{"compound": "Mn₄RuTi₅", "space_group": "P4/mmm", "method": "r2SCAN", "imaginary dielectric function ε2 (interband only) at 3 eV": 21, "imaginary dielectric function ε2 (interband only) at 5 eV": 11}
{"compound": "Heusler Pd₂ScSn", "method": "r2SCAN", "imaginary dielectric function ε2 (interband only) at 3 eV": 12, "imaginary dielectric function ε2 (interband only) at 5 eV": 14}
{"compound": "Co₄Ni₅", "space_group": "I4/mmm", "method": "r2SCAN", "imaginary dielectric function ε2 (interband only) at 0.5 eV": 93, "imaginary dielectric function ε2 (interband only) at 0.75 eV": 61, "imaginary dielectric function ε2 (interband only) at 1 eV": 43, "imaginary dielectric function ε2 (interband only) at 1.25 eV": 32, "imaginary dielectric function ε2 (interband only) at 1.5 eV": 26, "imaginary dielectric function ε2 (interband only) at 2 eV": 21}
{"compound": "PdZn2Al6", "space_group": "Immm", "method": "r2SCAN", "imaginary dielectric function ε2 (interband only) at 0.5 eV": 55, "imaginary dielectric function ε2 (interband only) at 0.75 eV": 34, "imaginary dielectric function ε2 (interband only) at 1 eV": 15, "imaginary dielectric function ε2 (interband only) at 1.25 eV": 10, "imaginary dielectric function ε2 (interband only) at 1.5 eV": 9.5, "imaginary dielectric function ε2 (interband only) at 2 eV": 15}
{"compound": "CaSn₂SrZn₂", "space_group": "P3̄m1", "method": "r2SCAN", "imaginary dielectric function ε2 (interband only) at 0.5 eV": 2.0, "imaginary dielectric function ε2 (interband only) at 0.75 eV": 0.15, "imaginary dielectric function ε2 (interband only) at 1 eV": 7.0, "imaginary dielectric function ε2 (interband only) at 1.25 eV": 27, "imaginary dielectric function ε2 (interband only) at 1.5 eV": 26, "imaginary dielectric function ε2 (interband only) at 2 eV": 34}
{"compound": "Nb₁₃Ta₃", "space_group": "Amm2", "method": "r2SCAN", "imaginary dielectric function ε2 (interband only) at 3 eV": 19, "imaginary dielectric function ε2 (interband only) at 5 eV": 23}
{"compound": "AgAuCa₄Pt₂", "space_group": "R3̄m", "method": "r2SCAN", "imaginary dielectric function ε2 (interband only) at 3 eV": 7.2, "imaginary dielectric function ε2 (interband only) at 5 eV": 4.0}
{"compound": "Sc3Hf2ZrN6", "space_group": "C2/m", "method": "r2SCAN", "imaginary dielectric function ε2 (interband only) at 0.5 eV": 7.9, "imaginary dielectric function ε2 (interband only) at 0.75 eV": 2.8, "imaginary dielectric function ε2 (interband only) at 1 eV": 2.0, "imaginary dielectric function ε2 (interband only) at 1.25 eV": 1.3, "imaginary dielectric function ε2 (interband only) at 1.5 eV": 0.86, "imaginary dielectric function ε2 (interband only) at 2 eV": 0.39}
{"compound": "In₃Pd₂RhY₃", "space_group": "P6̄2m", "method": "r2SCAN", "imaginary dielectric function ε2 (interband only) at 0.5 eV": 53, "imaginary dielectric function ε2 (interband only) at 0.75 eV": 45, "imaginary dielectric function ε2 (interband only) at 1 eV": 35, "imaginary dielectric function ε2 (interband only) at 1.25 eV": 20, "imaginary dielectric function ε2 (interband only) at 1.5 eV": 14, "imaginary dielectric function ε2 (interband only) at 2 eV": 13}
{"compound": "Ag₂Al₅Y", "space_group": "Immm", "method": "r2SCAN", "imaginary dielectric function ε2 (interband only) at 0.5 eV": 29, "imaginary dielectric function ε2 (interband only) at 0.75 eV": 36, "imaginary dielectric function ε2 (interband only) at 1 eV": 40, "imaginary dielectric function ε2 (interband only) at 1.25 eV": 39, "imaginary dielectric function ε2 (interband only) at 1.5 eV": 38, "imaginary dielectric function ε2 (interband only) at 2 eV": 32}
{"compound": "HfSeTe", "space_group": "P3m1", "method": "r2SCAN+rVV10", "imaginary dielectric function ε2 (interband only) at 3 eV": 3.8, "imaginary dielectric function ε2 (interband only) at 5 eV": 8.7}
{"compound": "PSTi", "space_group": "Immm", "method": "r2SCAN", "imaginary dielectric function ε2 (interband only) at 3 eV": 21, "imaginary dielectric function ε2 (interband only) at 5 eV": 12}
{"compound": "YMg5Ir2", "space_group": "Immm", "method": "r2SCAN", "imaginary dielectric function ε2 (interband only) at 0.5 eV": 55, "imaginary dielectric function ε2 (interband only) at 0.75 eV": 40, "imaginary dielectric function ε2 (interband only) at 1 eV": 40, "imaginary dielectric function ε2 (interband only) at 1.25 eV": 33, "imaginary dielectric function ε2 (interband only) at 1.5 eV": 26, "imaginary dielectric function ε2 (interband only) at 2 eV": 17}
{"compound": "AgLa₃Zn₂", "space_group": "P4/mmm", "method": "r2SCAN", "imaginary dielectric function ε2 (interband only) at 3 eV": 8.0, "imaginary dielectric function ε2 (interband only) at 5 eV": 6.6}
{"compound": "AuCa₃N", "space_group": "Pnma", "method": "r2SCAN", "imaginary dielectric function ε2 (interband only) at 3 eV": 6.6, "imaginary dielectric function ε2 (interband only) at 5 eV": 4.5}
{"compound": "Ba3Pd4Zn7", "space_group": "C2/m", "method": "r2SCAN", "imaginary dielectric function ε2 (interband only) at 0.5 eV": 82, "imaginary dielectric function ε2 (interband only) at 0.75 eV": 51, "imaginary dielectric function ε2 (interband only) at 1 eV": 34, "imaginary dielectric function ε2 (interband only) at 1.25 eV": 26, "imaginary dielectric function ε2 (interband only) at 1.5 eV": 20, "imaginary dielectric function ε2 (interband only) at 2 eV": 13}
{"compound": "Mg₆YZr", "space_group": "P6̄m2", "method": "r2SCAN", "imaginary dielectric function ε2 (interband only) at 3 eV": 9.5, "imaginary dielectric function ε2 (interband only) at 5 eV": 6.4}
{"compound": "CaO₄Rh₃", "space_group": "Pm3̄n", "method": "r2SCAN", "imaginary dielectric function ε2 (interband only) at 0.5 eV": 46, "imaginary dielectric function ε2 (interband only) at 0.75 eV": 16, "imaginary dielectric function ε2 (interband only) at 1 eV": 8.2, "imaginary dielectric function ε2 (interband only) at 1.25 eV": 7.1, "imaginary dielectric function ε2 (interband only) at 1.5 eV": 7.6, "imaginary dielectric function ε2 (interband only) at 2 eV": 5.3}
{"compound": "Fe2WGa", "space_group": "Fm-3m", "method": "r2SCAN", "imaginary dielectric function ε2 (interband only) at 0.5 eV": 41, "imaginary dielectric function ε2 (interband only) at 0.75 eV": 26, "imaginary dielectric function ε2 (interband only) at 1 eV": 28, "imaginary dielectric function ε2 (interband only) at 1.25 eV": 29, "imaginary dielectric function ε2 (interband only) at 1.5 eV": 27, "imaginary dielectric function ε2 (interband only) at 2 eV": 23}
{"compound": "CaCuGe₂SiSr", "space_group": "Fmmm", "method": "r2SCAN", "imaginary dielectric function ε2 (interband only) at 0.5 eV": 19, "imaginary dielectric function ε2 (interband only) at 0.75 eV": 22, "imaginary dielectric function ε2 (interband only) at 1 eV": 11, "imaginary dielectric function ε2 (interband only) at 1.25 eV": 8.4, "imaginary dielectric function ε2 (interband only) at 1.5 eV": 7.3, "imaginary dielectric function ε2 (interband only) at 2 eV": 18}
{"compound": "CaNiPdAs2", "space_group": "I-4m2", "method": "r2SCAN", "imaginary dielectric function ε2 (interband only) at 0.5 eV": 45, "imaginary dielectric function ε2 (interband only) at 0.75 eV": 23, "imaginary dielectric function ε2 (interband only) at 1 eV": 14, "imaginary dielectric function ε2 (interband only) at 1.25 eV": 12, "imaginary dielectric function ε2 (interband only) at 1.5 eV": 17, "imaginary dielectric function ε2 (interband only) at 2 eV": 10}
{"compound": "Fe₅Sn", "space_group": "Cmmm", "method": "r2SCAN", "imaginary dielectric function ε2 (interband only) at 3 eV": 11, "imaginary dielectric function ε2 (interband only) at 5 eV": 6.2}
{"compound": "AgMgScY", "space_group": "F4̄3m", "method": "r2SCAN", "imaginary dielectric function ε2 (interband only) at 3 eV": 9.3, "imaginary dielectric function ε2 (interband only) at 5 eV": 6.9}
{"compound": "LaMgGe2", "space_group": "I41/amd", "method": "r2SCAN", "imaginary dielectric function ε2 (interband only) at 3 eV": 17, "imaginary dielectric function ε2 (interband only) at 5 eV": 7.6}